Computed values

A neutral Tl vacancy in CaTl2O4 in Cmcm (periodic cell with 42 atoms) was studied in HISS (remark: doubtful), where its theoretical largest energy gap near the Fermi level equals 0.733 eV.

Within r2SCAN, a (100)-oriented film of CaNi2Ga2 (approximately 8 Å thick, with Li on the outermost Ca sites) is found to have an electron work function of 4.26 eV.

LaCu6Si2 in P4/mmm was studied in HSE06, where its C33 equals 178.4 GPa, its C44 equals 71.01 GPa and its VRH Poisson's ratio equals 0.282.

Within PBEsol, Zr2TeSe in Amm2 is found to have a near-Fermi-level density of states (DOS, window half-width ≈ 0.4 eV) of 0.419 states/eV per atom, a Hill-averaged shear modulus GH of 70.04 GPa, a VRH Young's modulus of 174.7 GPa, a highest Gamma-point phonon wavenumber of the calculated cell of 229.7 cm⁻¹, a mixing enthalpy with respect to P63/mmc ZrTe and P63/mmc ZrSe of 39.99 meV/atom and a VRH Poisson's ratio of 0.247.

Rh6CoNiAl8 in I4/mmm was studied in r2SCAN, where its reflectivity at 589 nm equals 45.77 %, its k (589 nm) equals 2.494, its index of refraction at 193 nm equals 2.449 and its k (193 nm) equals 1.767.

Within HSE12, La4PdAg3 in Pmm2 is found to have a near-Fermi-level density of states (DOS, window half-width ≈ 0.4 eV) of 0.706 states/eV per atom.

A (010) slab of MgHf5N6 in C2/m (film 14.2 angstroms in thickness) was studied in BEEF-vdW (remark: doubtful: it includes the strain energy of another functional's geometry), where its specific surface energy equals 3.08 J/m².

Within r²SCAN-L, CoFe in R-3m is found to have a net magnetization of 2.27 μB/atom. Measurements on CoFe (ordered CsCl type, Pm-3m) find a saturation moment per atom of 2.5 μB (298 K, atomically ordered, approximate value).

A (101) slab of Zr5RuFe4 in P4/mmm (film 6.2 angstroms in thickness) was studied in PBEsol, where its electron work function equals 3.83 eV.

Within MS0, Sn substituting for Ga (4-fold site) in YRh2Ga2 in Cmme (1 out of 12) (remark: doubtful: it includes the strain energy of another functional's geometry) is found to have a ΔE_sub of 0.32 eV.

Within r2SCAN, Li substituting for Sn in Cu3Au-type Pt3Sn (1 out of 8) is found to have a near-Fermi-level density of states (DOS, window half-width ≈ 0.4 eV) of 0.437 states/eV per atom.

Within HSE06, a (010) slab of TiCu2 in Cmcm (film 11.3 angstroms in thickness) is found to have a near-Fermi-level density of states (DOS, window half-width ≈ 0.4 eV) of 0.404 states/eV per atom.

Within PBEsol, Te substituting for Bi in K2Ca2SbBi in P4mm (1 out of 4) (remark: doubtful: the moment doesn't fit the electron count, so bands are partly filled on this k-mesh) is found to have a total magnetization of the cell of 0.778 μB and a largest local magnetic moment (spin contribution) of 0.037 μB.

A (11-20) slab of GdGa2 in P6/mmm (film 8.4 angstroms in thickness) was studied in PBEsol, where its specific surface energy equals 1.42 J/m².

BaSr2Zn in C2/m was studied in HSE06, where its near-Fermi-level density of states (DOS, window half-width ≈ 0.4 eV) equals 0.851 states/eV per atom.

Within PBEsol, a (001)-oriented film of Au6Cu5In (thickness ≈ 13 Å, indexed as {110} in the underlying cubic cell) is found to have a near-Fermi-level density of states (DOS, window half-width ≈ 0.2 eV) of 0.294 states/eV per atom.